hexagonal Zr6FeSb2 (P-62m) by DFT-r2SCAN -> electrons per atom (filled shells, Sb 5p) 3.6, band centre from the Fermi level (filled shells, Sb 5p) -3.61 eV
monoclinic Sr2ZnBiAs (P21/m) by r2SCAN+rVV10 -> energy above hull 29 meV/atom, cohesive energy 3.22 eV/atom, density 5.53 g/cm³, formation energy with spin-orbit coupling -0.969 eV/atom
MgHfCoIr (F-43m) by DFT-r2SCAN -> net moment 0.00 μB/atom
rhombohedral Hf6IrSn (R-3) by DFT-r2SCAN -> resistivity times mean free path along worst axis 29.9 ×10⁻¹⁶ Ω m²
orthorhombic Sr3Pd3Zn (Cmcm) by DFT-r2SCAN -> resistivity times mean free path along worst axis 27.9 ×10⁻¹⁶ Ω m²
orthorhombic Ca3Cu2Ga3 (Cmcm) by DFT-r2SCAN -> unscreened plasma energy of free electrons 3.40 eV, least unscreened plasma energy over polarisations 2.58 eV, lowest plasmon 12.52 eV, plasmonic quality −ε1/ε2 at 633 nm 0.40, sunlight absorbed by an opaque piece 36 %, daylight through a 10 nm film 29 %
In2NpF4 (P-1) by DFT-HSE06 -> computed band gap 0.00 eV
Y3P2Se (I4/mmm) by DFT-r2SCAN -> absorption of a small sphere in water (400 to 700 nm) 9.8 μm²/μm³, absorption of a small sphere in water (700 to 1350 nm) 19 μm²/μm³
Fe2MnSb (Fm-3m) by DFT-r2SCAN -> interband ε2 (3 eV) 12, interband ε2 (5 eV) 9.2
monoclinic In3SnBi4 (C2/m) by r2SCAN+rVV10 -> width of hyperbolic range 0.00 eV, mean interband ε2 from 800 to 2500 nm 74
hexagonal Rh5PdSn3 (P63/mcm) by DFT-r2SCAN -> absorption of a small sphere in water (400 to 700 nm) 18 μm²/μm³, absorption of a small sphere in water (700 to 1350 nm) 5.0 μm²/μm³
monoclinic TlUO2(HSeO3)(SeO3) (P21/c) by DFT-r2SCAN -> volume 16.6 Å³/atom